Simulation summary

Compound	System	Theory	Remark	Result
the aqueous cleavage of the Ge-O bond of GeCl3-OGeH3 (a cluster model of GeO2) by acid hydrolysis with H3O⁺	3 further explicit waters, etchant at 1 mol/L, associative path	ωB97M-V/C-PCM//B3LYP-D4	this method missed its lab check	Gibbs free energy of the reactant complex relative to the separated reactants at 25 °C 49.5 kJ/mol; ΔG_TS1 relative to the sum of the isolated reactants (Ge–O bond making, T = 25 °C) 68.3 kJ/mol; free-energy difference at 25 °C (first intermediate, an adduct, minus separated reactants) 75.0 kJ/mol; G_rel of intermediate 2 (adduct, 25 °C, reference: reactants at infinite separation) 79.1 kJ/mol; G(INT3, adduct) − G(separated reactants) at 25 °C 68.5 kJ/mol; ΔG(TS4) vs. separated reactants (Ge–O cleavage, 25 °C) 68.0 kJ/mol
gas-phase dissociation SnEt2Cl⁻ → SnEtCl + C2H5⁻	-	ωB97M-V//ωB97X-D3(BJ)	not checked against measurements	dissociation energy (T = 0 K) 3.79 eV
ZrO₂:(Sc,Ta) in the polar Pca2₁ phase, on 12.5% and 12.5% of cation sites respectively	no applied stress, one quasirandom Zr₂₄Sc₄Ta₄O₆₄ supercell, single-domain homogeneous reversal, Pbcm-mediated, O crossing from one side of the cation planes to the other	DFT (LDA)	the same calculation in r2SCAN+rVV10 missed its lab check; real films switch at far lower fields	intrinsic E_c from the steepest slope of the path (forward) 16.3 MV/cm; intrinsic coercive field from the maximum slope of the switching path, backward 15.3 MV/cm
rearranged form of bare monoclinic HfO2(001), after adsorbing 2.8 HF per nm²	removal of one surface atom as H2O(g), 1.05 nm² cell	r2SCAN+rVV10	not checked against measurements; a rebuilt layer, which a real surface needn't reach; an upper bound	energy required for removal at the least strongly held site found, any ligands being taken from the surface 2.32 eV